First-principles data

With PET-OMat-S (machine-learned potential), we obtain for monoclinic Ta$_3$Nb$_2$VN$_6$ in Pm, monoclinic a formation energy from the elements of -1.17 eV/atom.

With PET-OMAD-S (machine-learned potential), we obtain for wurtz-stannite AgCd$_2$GaS$_4$ a formation energy from the elements of -0.58 eV/atom.

Calculations on monoclinic HfTiSe$_4$ in Pc, monoclinic with SevenNet-0 (machine-learned potential) yield a formation energy from the elements of -1.07 eV/atom.

Calculations on β-GaSe in P6$_3$/mmc, hexagonal with r²SCAN+D3(BJ)-ATM yield a formation energy from the elements of -0.68 eV/atom. As measured, GaSe (phase not stated) has a formation enthalpy of -146.4 kJ/mol (298 K).

With r²SCAN+D3(BJ)-ATM, we obtain for rhombohedral CsCd$_4$As$_3$ in R$\bar{3}$m, rhombohedral (remark: doubtful: it includes the strain energy of another functional's geometry) a formation energy from the elements of -0.34 eV/atom.

With SCAN, we obtain for orthorhombic SnPbSTe in Pmn2$_1$, orthorhombic (remark: doubtful: it includes the strain energy of another functional's geometry) a formation energy from the elements of -0.35 eV/atom.

With GGA-PBE, we obtain for SnGe in P63/mmc a formation energy from the elements of 0.20 eV/atom.

Calculations on tetragonal K$_4$PbTe$_3$ in I4/mcm, tetragonal with r²SCAN yield a formation energy from the elements of -0.96 eV/atom.

With GGA-PBE, we obtain for orthorhombic La$_2$ZnO$_4$ in Cmce, orthorhombic a formation energy from the elements of -2.78 eV/atom.

With r²SCAN, we obtain for rhombohedral Ti$_3$Mo$_3$Co$_7$ in R3m, rhombohedral a formation energy from the elements of -0.10 eV/atom.

Calculations on hexagonal AuInO$_2$ in P6$_3$/mmc, hexagonal with GGA-PBE yield a formation energy from the elements of -0.99 eV/atom.

With MACE-MPA-0 (machine-learned potential), we obtain for tetragonal MgAl$_2$ZrO$_6$ in P4/mmm, tetragonal a formation energy from the elements of -2.78 eV/atom.

Calculations on trigonal Zr$_4$Mo$_2$BN in P$\bar{3}$m1, trigonal with GGA-PBE yield a formation energy from the elements of -0.31 eV/atom.

Calculations on CuAlOS in R3m with GGA-PBEsol yield a formation energy from the elements of -1.08 eV/atom.

With GGA-PBEsol, we obtain for GaPS₂Se₂ in P2/m, no. 10 (remark: doubtful: it includes the strain energy of another functional's geometry) a formation energy from the elements of -0.19 eV/atom.

Calculations on orthorhombic RbGd$_2$CuSe$_4$ in Cmcm, orthorhombic with PBE+U yield a formation energy from the elements of -1.73 eV/atom.

With GGA-PBE, we obtain for Mo3Co3Ge2Si in P-6 (remark: doubtful: it includes the strain energy of another functional's geometry) a formation energy from the elements of -0.20 eV/atom.

Calculations on orthorhombic PtCo$_2$Si$_6$ in Immm, orthorhombic with revPBE (remark: doubtful: it includes the strain energy of another functional's geometry) yield a formation energy from the elements of -0.39 eV/atom.

With GGA-PBE, we obtain for tetragonal Y$_4$Sb$_2$O in I4/mmm, tetragonal a formation energy from the elements of -1.47 eV/atom.

Calculations on a free-standing 2D crystal of Zr$_2$Te$_3$Se with PET-OMAD-S (machine-learned potential) yield a formation energy from the elements of -0.98 eV/atom.

With PET-OMat-S (machine-learned potential), we obtain for trigonal Ge$_5$Sn$_3$ in P3m1, trigonal a formation energy from the elements of 0.04 eV/atom.

Calculations on monoclinic HfPtSe$_2$Te$_2$ in Pm, monoclinic with PBE+D3(BJ) yield a formation energy from the elements of -0.65 eV/atom.

Calculations on orthorhombic Ba$_2$InSbS$_5$ in Cmc2$_1$, orthorhombic with DFT-LDA (remark: doubtful: it includes the strain energy of another functional's geometry) yield a formation energy from the elements of -1.36 eV/atom.

With MS2, we obtain for trigonal CdHg$_4$S$_5$ in P3m1, trigonal (remark: doubtful: it includes the strain energy of another functional's geometry) a formation energy from the elements of -0.21 eV/atom.